{"compound": "monoclinic HfO2", "space_group": "#14", "system": "B_i, total spin moment of 0 μB in the +3 charge state and 1 μB in the +2 charge state, with a metastable structure in the +2 charge state", "method": "DD-r2SCAN", "remark": "one charge is never the lowest (negative U)", "mass-weighted structural difference ΔQ = (Σ mi ΔR_i²)^½ between charge states +3 and +2 [amu^½ Å]": 3.05, "largest atomic displacement between the +3 and +2 charge states [Å]": 0.16}
{"compound": "β-Si3N4", "space_group": "P63/m", "system": "C on Si's site next to interstitial H, net spin 1 μB at charge 0 and 0 μB at charge -1, in a metastable form at charge -1", "method": "HSE06", "remark": "one charge is never the lowest (negative U); it has rearranged away from the named sites", "mass-weighted structural difference ΔQ = (Σ mi ΔR_i²)^½ between charge states 0 and -1 [amu^½ Å]": 1.48, "largest atomic displacement between the 0 and -1 charge states [Å]": 0.36}
{"compound": "4H-CSi", "space_group": "#186", "system": "Ca_Si, at the k site of Si, total magnetic moment 1 μ_B for q = -1 and 0 μ_B for q = -2", "method": "r2SCAN", "mass-weighted structural difference ΔQ = (Σ mi ΔR_i²)^½ between charge states -1 and -2 [amu^½ Å]": 1.07, "largest atomic displacement between the -1 and -2 charge states [Å]": 0.10}
{"compound": "α-quartz SiO2", "space_group": "P3221", "system": "P on Si's site next to a vacancy of O, net spin 0 μB at charge +3 and 1 μB at charge +2, in a metastable form at charge +3", "method": "HISS", "remark": "the pair isn't bound at some charges; an unsure charge correction", "mass-weighted structural difference ΔQ = (Σ mi ΔR_i²)^½ between charge states +3 and +2 [amu^½ Å]": 4.31, "largest atomic displacement between the +3 and +2 charge states [Å]": 0.57}
{"compound": "Si", "system": "Sb_Si-Au_Si complex, μ_tot(q = +1) = 1 μB, μ_tot(q = 0) = 2 μB", "method": "DD-r2SCAN", "remark": "the spin is unsure", "mass-weighted structural difference ΔQ = (Σ mi ΔR_i²)^½ between charge states +1 and 0 [amu^½ Å]": 1.77, "largest atomic displacement between the +1 and 0 charge states [Å]": 0.11}